## ScInGaAlO6 [R3], +3% biaxial strain in the (0001) plane
DFT (PBEsol) results
theoretical energy gap: 2.7 eV

## monoclinic FeNi2Pt3 [P2/m], +0.8% equibiaxial strain in (001)
EAM (force field) results
atomic volume: 13 A^3/atom